Simulation summary

DFT-r2SCAN run on Au2AgSb (space group P4/mmm), on the lattice of Pd2AgSb finished: mean distance to the nearest neighbour = 2.820 Å, mean distance from the Au site to its 8 nearest neighbours = 2.820 Å
DFT-r2SCAN run on SnCdPbTe3 (space group P3m1), (0001) biaxial strain, ε∥ = +3.6%, ε⊥ = 0 finished: mean distance to the nearest neighbour = 3.088 Å, shortest distance from Pb to its first shell of neighbours = 3.170 Å, longest distance from Pb to its first shell of neighbours = 3.502 Å
DFT-PBEsol run on SnRuMn2 (space group F-43m), AFM ↑↓↑↓ finished: mean distance to the nearest neighbour = 2.670 Å
DFT-r2SCAN run on CuCo4Ti (space group F-43m), lattice parameters set to TiCo4Pt values (remark: doubtful) finished: mean distance to the nearest neighbour = 2.489 Å, mean distance from the Cu site to its 16 nearest neighbours = 2.794 Å
DFT-r2SCAN run on ZnNiRhTa (space group I-4m2), lattice parameters set to TaRhPtZn values finished: mean distance to the nearest neighbour = 2.735 Å, mean distance from the Ni site to its 12 nearest neighbours = 2.763 Å
DFT-r2SCAN run on USi3 (uranium trisilicide) (space group Pm-3m), (001) biaxial strain, ε∥ = +1.5%, ε⊥ = 0 finished: mean distance to the nearest neighbour = 2.855 Å, shortest distance from U to its first shell of neighbours = 2.855 Å, longest distance from U to its first shell of neighbours = 2.876 Å
DFT-PBEsol run on GaInPSb (space group Pmmm), lattice parameters set to InGaAsSb values finished: mean distance to the nearest neighbour = 3.091 Å, mean distance from the P site to its 12 nearest neighbours = 3.172 Å
DFT-r2SCAN run on CsKGe2Sb2 (space group P3m1), on the lattice of CsKGe2As2 finished: mean distance to the nearest neighbour = 2.886 Å, mean distance from the Sb site to its 3 nearest neighbours = 2.642 Å